GAM gives B$_2$CdO$_6$Si (R$\bar{3}$) (remark: doubtful: it includes the strain energy of another functional's geometry) a formation energy of -1.93 eV/atom. HISS gives vanadium disulfide (R3m) (-1.2% uniaxial strain along [1-100]) a magnetic moment of 0.33 μB/atom. r²SCAN+rVV10 predicts that Au$_2$SbSn (R$\bar{3}$m) has a volume of 22.7 Å³/atom. r2SCAN gives 4H-ZnS (P63mc) (-1% uniaxial strain along [11-20]) a static dielectric constant of 8.4. When unstrained ZnS (phase not stated) is measured, the static permittivity is 8.32 (298 K, eps11, clamped, at 10 kHz). vdW-DF-cx gives CuInNi$_2$ (P4/mmm) a volume of 13.1 Å³/atom. SevenNet-0 (machine-learned potential) predicts that AlH$_5$Na$_2$ (P4/mmm) (remark: without LO-TO splitting) has a highest zone-center phonon of 1648 cm-1. HISS gives RuSn$_2$ (I4/mcm) (-2% biaxial strain in the (110) plane) a theoretical band gap of 0.00 eV. PBEsol predicts that Ge$_2$LuO$_7$Sc (C2) has a shear modulus (Hill average) of 48.12 GPa, a Young's modulus (Hill average) of 129.3 GPa, a Poisson's ratio (Hill average) of 0.344, a longitudinal speed of sound in a polycrystal of 6.013 km/s and a transverse speed of sound in a polycrystal of 2.932 km/s. PET-OMAD-S (machine-learned potential) predicts that ordered ZnS$_{0.5}$Se$_{0.5}$ (I$\bar{4}$2d) has a volume of 20.7 Å³/atom. v2-sregTM gives CoCuIn$_3$ (P3m1) (+2% biaxial strain in the (11-20) plane) a theoretical band gap of 0.00 eV. r²SCAN-L predicts that ordered In$_{0.25}$Al$_{0.25}$Ga$_{0.5}$P$_{0.75}$As$_{0.25}$ (Pm) has a volume of 22.3 Å³/atom. MACE-MPA-0 (machine-learned potential) predicts that Br$_6$CdLi$_2$Sn (R3) (-0.75% biaxial strain in the (10-10) plane) (remark: without LO-TO splitting) has a highest zone-center phonon of 222 cm-1. PBEsol predicts that Rh$_2$Ti (Cmmm) has an electron-phonon coupling constant λ of 0.379 and an electrons' mean free path at 300 K of 6.003 nm. LDA predicts that Sn2Si7C (R3m) (+1.5% biaxial strain in the (0001) plane, other dimensions held) has a density of states within about 0.2 eV of the Fermi level of 0.102 states/eV per atom, an energy relative to the unstrained cell of 5.704 meV/atom and a mean in-plane stress, positive in tension of 3.037 GPa. r2SCAN gives Mg4Zn2S4TeSe (Cm) a volume of 23.7 Å³/atom. HSE06 predicts that Pt$_5$Ti (Cmmm) has a formation energy of -0.73 eV/atom. r2SCAN gives ordered Mg$_{0.2}$Zn$_{0.8}$Se$_{0.6}$Te$_{0.4}$ (Cm) (+2% biaxial strain in the (001) plane) a static dielectric constant of 9.7. PBEsol+D3(BJ) gives CsH$_2$I (Pmmn) a lowest optical phonon at the zone centre (negative if imaginary) of -185.9 cm⁻¹. PET-MAD-S 1.6 (machine-learned potential) predicts that LaCN2F (Cmcm) has a formation energy of -1.93 eV/atom. N12 gives Lu2TaNbSe8 (C2) a formation energy of -0.93 eV/atom. PBEsol predicts that PSbSiZn (Cc) has a transverse speed of sound in a polycrystal of 3.030 km/s and an elastic Debye temperature of 355.3 K. RS-DDH predicts that pyrite-type zinc peroxide (+3% biaxial strain in the (001) plane) has a theoretical smallest direct gap of 5.359 eV. sX-LDA predicts that BiC$_2$O$_6$Sb (R3m) has a theoretical band gap of 2.09 eV. r2SCAN gives AgCl$_3$Na$_2$ (I4/mmm) a static dielectric constant of 7.3. PBEsol gives AgHfRuY (P4mm) a resistivity times mean free path, ρλ (mean over directions) of 11.66 10⁻¹⁶ Ω m², a resistivity times mean free path, ρλ (in the basal plane) of 11.12 10⁻¹⁶ Ω m², a resistivity times mean free path, ρλ (along c) of 12.92 10⁻¹⁶ Ω m², a Poisson's ratio (Hill average) of 0.332, a longitudinal speed of sound in a polycrystal of 4.164 km/s and a transverse speed of sound in a polycrystal of 2.087 km/s. PBEsol gives Bi$_4$Ga$_7$P$_2$Sb (R3m) a density of states within about 0.4 eV of the Fermi level of 0.117 states/eV per atom. rev-vdW-DF2 predicts that BIn$_2$P$_3$ (I$\bar{4}$m2) (-3.6% biaxial strain in the (001) plane) has an energy relative to the unstrained cell of 21.77 meV/atom and a mean in-plane stress, positive in tension of -4.902 GPa. LDA predicts that As$_4$CdWZn$_2$ (I$\bar{4}$2m) has a theoretical band gap of 0.00 eV. r2SCAN gives HfLaNi (P4/nmm) a volume of 22.8 Å³/atom. PBEsol gives AgBr$_2$Cl$_4$Fr$_2$Sb (I4/mmm) a bulk modulus of 29 GPa. PBEsol gives AuLaOS (Cmme) (remark: doubtful) a static dielectric constant of 20.5. PBEsol predicts that Ga$_2$Ir$_2$La (I4/mmm) has a lowest optical phonon at the zone centre (negative if imaginary) of 93.09 cm⁻¹.